First-principles data

compound; space group; method; remark; E_f [eV atom⁻¹]
CdSbO2Cl; P21/m; rev-vdW-DF2; doubtful: it includes the strain energy of another functional's geometry; -1.4